Crystal & System & Theory & Remark & s-projected atomic spin population (PAW sphere) [electrons] & p-orbital spin population in the atom's PAW sphere [electrons] & d-orbital spin population in the atom's PAW sphere [electrons] \\
\hline
reduced-density amorphous InGaZnO4 (ρ = 5.24 g cm⁻³) & Zn atom (neighbours O at 1.86, 1.91, 2.02 and 2.24 Å; nearest metal Zn at 2.73 Å; 2.26 Å from the defect) at an O vacancy (charge +1; the missing O was bonded to 2 In and 2 Zn; nearest metals In at 1.8 Å, In at 2.1 Å, Zn at 2.2 Å, Zn at 2.3 Å and Ga at 3.4 Å) & LAK on r2SCAN geometries & a learned potential made the glass; this form is never the stable one in HSE06 & -0.003 & 0.000 & 0.011 \\